| crystal | symmetry | case | method | remark | defect formation energy [eV] |
|---|---|---|---|---|---|
| Hf4VC5 | I4/mmm | neutral Va_V, supercell size: 50 atoms, reference: pure elements | GGA-PBEsol | - | 5.49 |
| Pt2SSe3 | - | neutral Pt-on-Se antisite (site 1 of 2) in a sheet, 24-atom cell, from the pure elements | MS2 | doubtful: it includes the strain energy of another functional's geometry | 2.37 |
| Hf2PdNi3Al2 | P3m1 | neutral Pd interstitial, 32-atom cell, from the pure elements | GGA-PBEsol | - | 0.12 |
| Ir2Ga | P2/m | neutral Ir vacancy (next to 2 Ga and 10 Ir), 24-atom cell, Ga-rich | MACE-MPA-0 (machine-learned potential) | - | 1.33 |
| Ba4PtAg2 | P-1 | neutral v_Ba (next to 3 Ag and 2 Pt), supercell size: 35 atoms, reference: pure elements | GGA-PBEsol | - | 2.32 |
| Ga4AsSb3 | P-4m2 | neutral v_As, supercell size: 32 atoms, reference: pure elements | HSE06 hybrid DFT | doubtful: it includes the strain energy of another functional's geometry | 3.62 |
| Sc4In3AlN8 | Pm | neutral Al_In (site 1 of 3), supercell size: 32 atoms, reference: pure elements | MACE-MPA-0 (machine-learned potential) | - | -2.61 |
| Rb2AsP2 | Fmmm | neutral v_Rb (8-fold site), supercell size: 50 atoms, reference: pure elements | r2SCAN+D3(BJ) | - | 2.10 |